## Sc2BiS (C2/m)
r²SCAN results
bulk modulus: 80 GPa

## V₅W₄Cr intermetallic (P4/mmm), (110) slab, 8.5 Å thick
PBEsol results
density of states within about 0.2 eV of the Fermi level: 0.946 states/eV per atom

## RhPt₂Pd₈ intermetallic (C2/m), (001) slab, 11.8 Å thick
r²SCAN results
work function: 4.9 eV

## Mg₄Rh₂Ag₃ intermetallic (P-3m1)
OFR2 results
volume: 16 Å³ per atom

## Ta4Nb4Mo, (110) film, about 14 Å thick (on the ordered crystal's own axes), with Ti for the outermost Nb
r²SCAN results
net moment: 0.5 μB per atom

## SbSeCl (C2/m), two-dimensional crystal, 1 ML
rVV10 results
hole mass (harmonic mean over directions): 0.860 m_e

## BaZn2AlSn (I4mm)
rev-vdW-DF2 results
density of states within about 0.2 eV of the Fermi level: 0.350 states/eV per atom

## TaWMo₂P₄ (tantalum tungsten molybdenum phosphide) (P3m1)
PET-OMat-S (machine-learned potential) results
volume: 15 Å³ per atom

## PtAu₈Ag₆ intermetallic (R-3), neutral antisite Ag on the Au sublattice (next to 6 Ag and 7 Au), periodic cell with 30 atoms
r²SCAN results
density of states within about 0.4 eV of the Fermi level: 0.255 states/eV per atom

## Na₃Ca₃AlAs₄ (sodium calcium aluminum arsenide) (P6₃mc), Si atom occupying an As lattice site (4-fold site), substituted fraction x = 1/16
HSE06 results
calculated widest gap near the Fermi level: 1.185 eV
calculated gap between filled and empty levels: 0.000 eV
net spin moment of the cell: 1 μB
largest spin moment on one atom: 0.177 μB

## La₂Pt₃PdSn₂ intermetallic (P3m1), (11-20) slab, 6.9 Å thick
MACE-MPA-0 (machine-learned potential) results
surface energy: 1.0 J/m²

## Mo₂S₃Se (R3m), neutral Mo vacancy (site 2 of 4), periodic cell with 36 atoms
optB86b-vdW results
calculated gap between filled and empty levels: 0.000 eV

## RbAuC₂ (rubidium gold carbide) (P4/mmm), (110) slab, 15.8 Å thick
optB88-vdW results
electron affinity: 2.9 eV

## NbVAl₆ intermetallic (P4/mmm), neutral Al vacancy (next to 8 Al and 4 V), periodic cell with 32 atoms
r²SCAN+SOC results
density of states within about 0.4 eV of the Fermi level: 0.381 states/eV per atom

## LiMgH₃ (lithium magnesium hydride) (R-3), Zn atom occupying a Li lattice site, substituted fraction x = 1/8
WC results
remark: doubtful: it includes the strain energy of another functional's geometry
substitution energy: 2.8 eV

## Hf2NiC (Cmcm), (110) surface, 9.8 Å film
r²SCAN+rVV10 results
density of states within about 0.2 eV of the Fermi level: 0.595 states/eV per atom

## La₂YIn₃SeS₅ (Cm)
HSE06 results
energy of mixing from La2YIn3S6 and La2YIn3Se6 in the C2/m structure: -1.852 meV/atom

## SrZn2 (P63/mmc), (10-10) surface, 15.0 Å film
HSE12s results
work function: 2.5 eV

## CsKScInO4 (P-1)
r²SCAN results
energy of mixing from K2ScInO4 and Cs2ScInO4 in the P2/m structure: 20.53 meV/atom

## Sr₂CaPt₈Pd intermetallic (C2/m), neutral Pt vacancy (6-fold site), periodic cell with 36 atoms
r²SCAN results
mean outward shift of the defect site's first shell of neighbours: -0.038 Å
largest shift of a host atom: 0.106 Å

## LiAgF2 (P4/mmm)
r²SCAN results
energy of mixing from LiF and AgF in the Fm-3m structure: 225.3 meV/atom

## Y₃Co₂Ni intermetallic (P4/mmm), (110) slab, 7.0 Å thick
r²SCAN+rVV10 results
work function: 3.7 eV

## ZrTa₃Al₂C₂ (zirconium tantalum aluminum carbide) (P3m1)
MACE-MPA-0 (machine-learned potential) results
bulk modulus: 178 GPa

## dinickel silicide (Ni₂Si) (Pmmn), neutral Ni vacancy (12-fold site), periodic cell with 36 atoms
SOGGA11 results
density of states within about 0.4 eV of the Fermi level: 0.478 states/eV per atom

## Sn₂PtS₆ (tin platinum sulfide) (C2/m), two-dimensional crystal, 1 ML
rev-vdW-DF2 results
energy of formation: -0.4 eV per atom

## Co₂Pd₇Ni₅ intermetallic (P3m1)
WC results
density of states within about 0.4 eV of the Fermi level: 1.424 states/eV per atom
spin polarisation near the Fermi level: -62.53 %
largest spin moment on one atom: 1.989 μB

## CrIr₅ intermetallic (P4/mmm)
r²SCAN results
volume: 14 Å³ per atom

## InGa₂AlO₆ (indium gallium aluminum oxide) (R-3), (11-20) slab, 7.8 Å thick
HSE06 results
mean distance to the nearest neighbour: 1.868 Å
distance between the film's outermost nuclei: 7.337 Å
shortest distance between two atoms: 1.766 Å

## tungsten(IV) telluride (WTe₂), Bi atom occupying a Te lattice site in a sheet, substituted fraction x = 1/24
MACE-MPA-0 (machine-learned potential) results
substitution energy: 0.8 eV

## WAl₃ intermetallic (Pmm2), Mn atom occupying a W lattice site, substituted fraction x = 1/8
PBEsol results
substitution energy: 0.0 eV

## TiSn₂S₆ (titanium tin sulfide) (R-3), two-dimensional crystal, 2-layer stack
LDA results
remark: doubtful: the cells may differ in a second way, such as a distortion that only some of them made, so their differences needn't come from the stated change
cleavage energy: 0.1 J/m²

## Zn₃Al intermetallic (P4/mmm)
SOGGA results
density of states within about 0.4 eV of the Fermi level: 0.308 states/eV per atom